Simulation summary

Task: estimate the r2SCAN+rVV10 result for the orthorhombic K2Cu3Se3(131) surface (Cmcm) (remark: perhaps lowered by a distortion).
Answer: γ_surf 0.3 J/m2

Q: What does DFT (r2SCAN) give for the tetragonal CaGdCo4As4(001) surface (P4/mmm)?
A: The γ_surf is 0.8 J/m2.

Task: estimate the GW (G₀W₀@r2SCAN) result for monoclinic K2Ge2TaNbO10 (Pc).
Answer: calculated band gap 5.9 eV

Task: estimate the r2SCAN+rVV10 result for cubic SiTe (Fm-3m).
Answer: crystal density 5.42 g/cm^3, energy relative to competing phases 333 meV atom⁻¹, cohesive energy 3.41 eV per atom and total density of states (TDOS) at E_F 0.21 per eV per atom

Task: estimate the hybrid DFT (HSE06) result for monoclinic BaCaInSbO6 (P21).
Answer: calculated E_g^dir 3.50 eV, crystal density 6.31 g/cm^3 and energy relative to competing phases 43 meV atom⁻¹

Task: estimate the hybrid DFT (HSE06) result for orthorhombic Cs2Te3 (Cmc21) (temperature: 300).
Answer: lattice contribution to the thermal conductivity at 300 K, maximum over all directions (Boltzmann transport, HSE06) 0.30 W/(m K), average isotopically pure lattice thermal conductivity at 300 K (BTE, HSE06) 0.26 W/(m K), 4-phonon scattering normalised by total scattering for heat-transporting modes at 300 K (phonon Boltzmann equation, HSE06 hybrid DFT) 16.3 %, thermal-conductivity-weighted median phonon mean free path at 300 K from HSE06 BTE calculations 7.3 nm, κ_ph(300 K) along a from HSE06 Boltzmann transport calculations 0.30 W/(m K) and lattice thermal conductivity along the b axis at 300 K from the Boltzmann transport equation with HSE06 0.24 W/(m K)

Task: estimate the hybrid DFT (HSE06) result for PbAl2O5 (Cmcm).
Answer: calculated E_g^dir 3.45 eV, crystal density 6.14 g/cm^3 and energy relative to competing phases 111 meV atom⁻¹

Task: estimate the hybrid DFT (HSE06) result for orthorhombic BaSnGe (Pnma).
Answer: calculated band gap 0.6 eV

Task: estimate the r2SCAN+rVV10 result for rhombohedral ZnAlAsSe (R3m) (temperature: 300).
Answer: largest eigenvalue of κ_lat (r2SCAN, phonon BTE, T = 300 K) 20.10 W/(m K), direction-averaged phonon thermal conductivity of the isotopically pure crystal at 300 K from the Boltzmann transport equation with r2SCAN 19.82 W/(m K), four-phonon contribution to the total scattering rate of heat-carrying phonons at 300 K (BTE, r2SCAN) 13.2 %, phonon mean free path at which the normalized cumulative κ_L reaches 0.5 (BTE with r2SCAN, T = 300 K) 88.8 nm, aa component of the lattice thermal conductivity tensor at 300 K (BTE with r2SCAN force constants) 20.10 W/(m K) and b-axis κ_l at T = 300 K obtained by solving the BTE with the r²SCAN functional 20.10 W/(m K)

Q: What does r2SCAN+rVV10 give for orthorhombic SiTeS (I212121)?
A: The cell volume per atom is 28 Å³ per atom.

Q: What does DFT (r2SCAN) give for the α-AlF3(01-12) surface (R-3c)?
A: The γ_surf is 1.1 J/m2.

Task: estimate the r2SCAN with the gap of VASP's vdW-DF-cx, with independent particles result for rhombohedral MoS2 (gap: own, wavelength: 365, period: 100, width: 30, height: 150).
Answer: film refractive index at 365 nm 3.10 and optical constant k of the film at 365 nm 2.06

Task: estimate the DFT (r2SCAN) result for tetragonal Li2HfPt2Au (P4/mmm).
Answer: cell volume per atom 16 Å³ per atom

Q: What does r2SCAN+rVV10 give for the rhombohedral Co2AlRh3Se2S6(01-12) surface (R-3m)?
A: The γ_surf is 1.1 J/m2.

Q: What does strained cells' levels (r2SCAN, without spin-orbit coupling) give for romarchite (SnO) (temperature: 900, bands: hse06, carriers: electrons, doping: 19)?
A: The CBM deformation potential E_def is 3.7 eV.

Q: What does r2SCAN+rVV10 give for rhombohedral Ni9In7Se4 (R-3m)?
A: The B_0 is 98 GPa.